Simulation summary

r2SCAN run on InYBa in No. 129 finished: interband contribution to ε2 at 0.5 eV = 19, interband contribution to ε2 at 0.75 eV = 19, interband contribution to ε2 at 1 eV = 22, interband contribution to ε2 at 1.25 eV = 18, interband contribution to ε2 at 1.5 eV = 15, interband contribution to ε2 at 2 eV = 16
r2SCAN run on RuNb2Ta in No. 216 finished: absorption cross section per unit volume of a small sphere in water from 400 to 700 nm = 10 μm²/μm³, absorption cross section per unit volume of a small sphere in water from 700 to 1350 nm = 2.7 μm²/μm³
r2SCAN+U run on CuCa2F6 in No. 136 finished: E_VBM − E_VBM(opposite spin) = 0.54 eV, absolute difference between majority- and minority-spin CBM energies = 2.87 eV
r2SCAN+rVV10 run on C8H5CoKO5 in No. 15 finished: n(C 2p) per atom summed over filled states = 2.4, mean energy of the filled carbon 2p states measured from the valence band edge = -6.45 eV, n(O 2p) per atom summed over filled states = 4.8, mean energy of the filled oxygen 2p states measured from the valence band edge = -5.23 eV
r2SCAN run on AlAgTi2 in No. 123 finished: reflectivity at 450 nm = 55 %, reflectivity at 550 nm = 52 %, reflectivity at 633 nm = 53 %, reflectivity at 650 nm = 53 %
r2SCAN run on Co4LaSi in No. 65 finished: log-log slope of magnetic moment versus volume = 1.16, bulk modulus under hydrostatic loading = 116 GPa
r2SCAN run on VHf2B2 in No. 127 finished: compression modulus = 186 GPa
r2SCAN run on LaMn4B4 in P2/c finished: n(B 2p) per atom summed over filled states = 2.7, centroid of the occupied B 2p PDOS (EF = 0) = -3.67 eV
r2SCAN run on ScLaSrO4 in No. 107 finished: formation energy relative to the convex hull = 42 meV/atom, cohesive energy per atom = 6.56 eV per atom, D_calc = 5.45 g cm⁻³
r2SCAN+rVV10 run on C8H20N14Ni in No. 2 finished: n-type DOS effective mass = 3.6 mₑ, NC (300 K) = 1.7e+20 cm⁻³, gap to the next-higher conduction band in the same spin channel = 2.06 eV, opposite-spin CB edge relative to the overall CB minimum = 0.01 eV, hole effective mass = 5.2 mₑ, density of states effective mass of holes = 5.4 mₑ
r2SCAN+rVV10 run on InAgNa2Br6 in No. 146 finished: n(Ag 4d) per atom summed over filled states = 9.9, mean energy of the filled silver 4d states measured from the valence band edge = -1.94 eV, n(In 5s) per atom summed over filled states = 0.9, mean energy of the filled indium 5s states measured from the valence band edge = -6.02 eV, n(In 5p) per atom summed over filled states = 1.5, n(Br 4p) per atom summed over filled states = 5.5
r2SCAN run on AlGe in No. 2 finished: solar-weighted absorptance of an optically thick sample = 48 %, visible transmittance T_vis at a film thickness of 10 nm = 15 %, hyperbolic spectral bandwidth Δ(ħω) = 0.00 eV, average interband dielectric loss factor ε″ over the 800–2500 nm band = 15